DFT results

Crystal; System; Theory; Remark; Result
amorphous In-Ga-Zn oxide (In:Ga:Zn = 4:1:1); O atom (bonded to 2 In and 1 Ga at 1.83 to 2.18 Å), defect-free, quenched sample 3; HSE06 on r2SCAN geometries; "such values missed their lab check; a learned potential made the glass"; C_Q(¹⁷O) 4.87 MHz
gas-phase oxidative addition IrCp + SiH2Cl2 → IrH(SiHCl2)Cp; -; ωB97M-V//ωB97X-D3(BJ); "this method missed its lab check on transition metals' reaction enthalpies; strong spin-orbit coupling is left out"; "enthalpy change of the reaction at 298 K -354.9 kJ/mol; Gibbs free energy of reaction at 100 °C and 1 bar -282.0 kJ/mol; Gibbs free energy of reaction at 200 °C and 1 bar -262.1 kJ/mol; Gibbs free energy of reaction at 300 °C and 1 bar -242.4 kJ/mol; Gibbs free energy of reaction at 400 °C and 1 bar -222.7 kJ/mol"
amorphous Ta2O5 surface with an OH density of 4.7 nm⁻²; "HfCl4 adsorbed on a full inhibitor layer of ethanol (bound by EtOH + OH* → C2H5O* + H2O; 4.7 per nm²), less one molecule per cell,, 1.27 nm² cell"; r2SCAN+rVV10; "not checked against measurements; one patch of a glass that a learned potential made; the slab has a lower form"; molecular adsorption energy (negative if bound) -1.37 eV
a-InGaZnO4 obtained at a quenching rate of 3 K ps⁻¹; O atom (bonded to 1 In and 2 Ga at 1.83 to 2.16 Å) (the higher in coupling of 2 such), defect-free, quenched sample 1; r2SCAN with semicore states; "such values missed their lab check; a learned potential made the glass"; C_Q(¹⁷O) 4.36 MHz
a-SiO2 (4.1 OH/nm²); band of the O-H stretch of hydrogen-bonded OH bonded to Si (one mode per cell) at the reacting site after the step O-H* + SiPh(OMe)3 → O-SiPh(OMe)2* + MeOH, 1.5 nm² cell; DFT-PBEsol; "not checked against measurements; one small patch, and a learned potential made the glass; the product may have lower forms"; integrated IR absorption intensity per cell, polarised along the surface normal 270 km/mol
adsorbate-free Ir (111) facet; "surface Ir atom (bonded to 9 Ir, and to N of the adsorbate; 0.1 Å above the adsorbate-free surface's top heavy atom; one of 2 alike) beside intact adsorbed Sn(NMe2)4, coverage 0.98 per nm²"; r2SCAN on r2SCAN+rVV10 geometries; "partly dissociated, with a bond stretched by over 18%; at best metastable, as a reacted form is lower"; "atoms-in-molecules (AIM) charge on Ir in the ground state 0.16 e; Bader charge of Ir with the core hole (hole charge included) -0.01 e"
thermal ALD, film: MoSi2, starting surface: tetragonal MoSi2(112), Si-terminated, pulse sequence: MoO2Cl2, SiH4, H2; doses: 10 Pa for 2 s then 100 Pa for 10 s then 100 Pa for 10 s, with 5 s purges; a mean-field microkinetic model on r2SCAN+rVV10//rev-vdW-DF2 (worse than guessing on published processes); "this model missed its lab check; some by-products' volatility is assumed; saturation is unsure, as dense layers rebuild the surface; no growth of MoSi2, with solid SiO2 favoured; that may be false, as this functional puts deposition too far uphill"; "net growth per cycle of molybdenum at a deposition temperature of 200 °C 0.00 atoms/nm²; net growth per cycle of silicon at a deposition temperature of 200 °C 0.00 atoms/nm²; net growth per cycle of molybdenum at a deposition temperature of 300 °C 0.00 atoms/nm²; net growth per cycle of silicon at a deposition temperature of 300 °C 0.00 atoms/nm²; net growth per cycle of molybdenum at a deposition temperature of 400 °C 0.00 atoms/nm²; net growth per cycle of silicon at a deposition temperature of 400 °C 0.00 atoms/nm²"
gas-phase reaction Ti(N(CH3)2)2Cl2 → Ti(CH3NCH2)Cl2 + HN(CH3)2; -; r2SCAN+rVV10//PBE0-D3(BJ); "the same calculation in ωB97M-V missed its lab check on main-group barriers; the saddle lies below the separated products"; ΔH‡ at 298 K for one step 150.8 kJ/mol